Calculated properties

We ran PBEsol on AlB3N4 (P3m1, trigonal) (+2% biaxial strain in the (11-20) plane) and found that its electron effective mass m* is 0.76 m_0.
We ran PBEsol on yttrium trichloride (P63/m, hexagonal) (at 2 GPa) and found that its electron effective mass m* is 0.98 m_0.